First-principles data

According to r2SCAN, Cs substituting for K in KAs2 (C2/m) (1 in 12) has a substitution energy E_sub of 0.1 eV.

At the r2SCAN level, a Na-on-Ca substitution (next to 5 Ca, 8 Mg and 1 Sc) in intermetallic Ca₃Mg₄Sc (P4/mmm) (1 in 12) (remark: doubtful: it includes the strain energy of another functional's geometry) shows a substitution energy E_sub of 0.6 eV.

According to r2SCAN, Co substituting for Fe in YFeIrSi2 (I-4m2) (1 in 5) has a substitution energy E_sub of -0.7 eV.

According to LDA, a S-on-O substitution in La₃ScO (lanthanum scandium oxide) (R3̄m) (1 in 7) (remark: doubtful: it includes the strain energy of another functional's geometry) has a substitution energy E_sub of 3.0 eV.

At the rVV10 level, an Ir-on-Sb substitution in SnSb₂Te₄ (R3̄m) (1 in 8) shows a substitution energy E_sub of 0.7 eV.

According to HSE06, Tl substituting for In in Mg4Ag3In (P4/mmm) (1 in 4) has a substitution energy E_sub of 0.2 eV.

According to r2SCAN+rVV10, a Pd-on-Se substitution (site 3 of 3) in HfSe₃ (hafnium selenide) (P2₁/m) (1 in 24) has a substitution energy E_sub of 2.5 eV.

According to r2SCAN+rVV10, an Au-on-Cu substitution (site 4 of 5) in intermetallic CoCu₇ (P2/m) (1 in 28) (remark: doubtful: it includes the strain energy of another functional's geometry) has a substitution energy E_sub of 0.0 eV.

According to r2SCAN, a Bi-on-Sn substitution (8-fold site) in intermetallic Hf₅Sn₄ (P6₃/mcm) (1 in 16) has a substitution energy E_sub of 0.7 eV.

According to rev-vdW-DF2, an In-on-Ta substitution in TaAs (tantalum arsenide) (I4₁md) (1 in 18) (remark: doubtful: it includes the strain energy of another functional's geometry) has a substitution energy E_sub of 3.4 eV.

At the r2SCAN level, a Sc-on-Ta substitution in intermetallic MgTiTa (P4/nmm) (1 in 8) shows a substitution energy E_sub of 0.6 eV.

According to HSE06, a F-on-O substitution in Ba₂CdPoO₆ (Fm3̄m) (1 in 24) (remark: doubtful) has a substitution energy E_sub of -1.9 eV.

According to r2SCAN, Ti substituting for Zr (site 3 of 3) in Hf3Zr5N8 (R-3m) (1 in 10) has a substitution energy E_sub of 0.4 eV.

At the HSE06 level, a Sb-on-Sn substitution (next to 2 Ge and 2 Sn) in Sn₃SiGe₄ (Pmm2) (1 in 12) shows a substitution energy E_sub of 0.5 eV.

At the PET-OMat-S (machine-learned potential) level, an Ag-on-Cu substitution (site 3 of 3) in Ca₂Cu₄AlGe₃ (calcium copper aluminum germanide) (C222) (1 in 12) shows a substitution energy E_sub of 0.4 eV.

According to HSE06, an I-on-S substitution (site 2 of 6) in Cd₃Zn₅S₆Te₂ (P3m1) (1 in 18) (remark: doubtful: it includes the strain energy of another functional's geometry) has a substitution energy E_sub of 2.0 eV.